First-principles data

Q: What does ωB97X-D3(BJ) give for the reactant complex of the gas-phase oxidative addition Ir(acac)(cod) + HCl → IrH(acac)(cod)Cl (singlet; acac: acetylacetonate, cod: 1,5-cyclooctadiene)?
A: The Cl-H distance (bond that the reaction breaks) is 1.33 Å, the Cl-H Mayer bond order (bond that the reaction breaks) is 0.77, the Ir-Cl distance (bond that the reaction forms) is 3.44 Å, the Ir-Cl Mayer bond order (bond that the reaction forms) is 0.13, the Ir-H distance (bond that the reaction forms) is 2.13 Å and the Ir-H Mayer bond order (bond that the reaction forms) is 0.16.

Q: What does ωB97X-D3(BJ) give for the oxidative addition reaction Ni(CO)₃ + HCl → NiHCl(CO)₃ in the gas phase?
A: The Cl-H distance (broken bond, in the product) is 3.66 Å, the Cl-H Mayer bond order (broken bond, in the product) is 0.04, the Ni-Cl distance (new bond in the product) is 2.22 Å, the Ni-Cl Mayer bond order (new bond in the product) is 0.84, the Ni-H distance (new bond in the product) is 1.44 Å and the Ni-H Mayer bond order (new bond in the product) is 0.81.